- zircon (ZrSiO4), N-N pair (NO–NO), charge +1, spin 1/2, about C1 symmetry, nucleus: Si with 3 O at 1.62 Å and 1 N at 1.77 Å, 2.57 Å from the atom with the most spin: DD-PBE0 on HSE06 geometries (remark: a lower, rearranged state exists) N↑ − N↓ in the atom's Voronoi cell 0.027 electrons